{"compound": "amorphous InGaZnO₄ cooled from the melt at 3 K/ps", "system": "In atom (bonded to 5 O; to 6 O without the defect; 2.48 Å from the defect) at an O vacancy (charge 0; the missing O was bonded to 2 In, 1 Ga and 1 Zn; nearest metals Ga at 1.5 Å, Zn at 1.8 Å, In at 2.0 Å, In at 2.5 Å and Zn at 3.3 Å)", "method": "LAK on r2SCAN geometries", "remark": "such values missed their lab check, which had only other elements; a learned potential made the glass", "¹¹⁵In NQCC (C_Q) [MHz]": -189}
{"compound": "Fe-for-Ti substitution complexed with V_O at a tetragonal BaTiO₃ 180° DW (wall plane (100))", "system": "coherently strained to SrTiO₃ in the ab plane, complex in the +1 charge state occupying (0.5, 0.5, 0.5) and (0.5, 0.5, 0) of the nonpolar parent structure, one every 65 Å² of wall, wall moves with no bowing or kinks allowed", "method": "HSE06 on r2SCAN+rVV10 geometries", "remark": "not checked against measurements; may not be converged with the cell's length", "ΔE‡ for motion of the undefected domain wall, same area of wall [eV]": 0.413}